[PET-OMat-S (machine-learned potential)] AlRu2Si (space group #225), +1% uniaxial strain along [110], other dimensions held: strain energy per atom = 1.451 meV atom⁻¹, uniaxial stress (tension positive) = 3.562 GPa